Simulation summary

Crystal, Case, Functional, Remark, Result
non-crystalline Al₂O₃ with 7.2 F atoms per square nanometre, "ligand transfer F* + SiCl(CH3)3 → Cl* + SiF(CH3)3, which hands Cl to a top Al atom (originally bonded to 2 O and 2 F), surface unit cell of 1.11 nm²", r2SCAN+rVV10, "not checked against measurements; one patch of a glass that a learned potential made; the surface is metastable, as it has a lower form", ΔE_min of the bound states found relative to the separated reactants -1.38 eV; ΔEr from the lowest-energy bound state found to the separated products 1.22 eV
amorphous AlOF, "ligand transfer F* + AlH(CH3)2 → H* + AlF(CH3)2, which hands H to a top Al atom (originally bonded to 4 F and 2 O), surface unit cell of 1.39 nm²", ωB97M-V//r2SCAN+rVV10, not checked against measurements; one site of one small amorphous model; the starting site has a lower form, ΔE_min of the bound states found relative to the separated reactants -2.25 eV